[r2SCAN] tetragonal Hf-Rh-Zn compound Hf₂RhZn (space group P4/mmm): closest Hf–Rh contact distance = 2.81 Å, closest Hf–Zn contact distance = 2.85 Å
[r2SCAN] Ni2GeSe4 (space group Pnma): closest Ge–Se contact distance = 2.36 Å, closest Ni–Se contact distance = 2.45 Å
[r2SCAN] hexagonal Sc₃Zr₃PdTe₂ (scandium zirconium palladium telluride) (space group P6̄2m): closest Zr–Pd contact distance = 2.70 Å, closest Zr–Te contact distance = 3.01 Å, closest Sc–Te contact distance = 3.04 Å
[r2SCAN] rhombohedral SrPbU₂O₈ (strontium lead uranium oxide) (space group R3̄m): closest U–O contact distance = 1.97 Å, closest Sr–O contact distance = 2.53 Å, closest Pb–O contact distance = 2.56 Å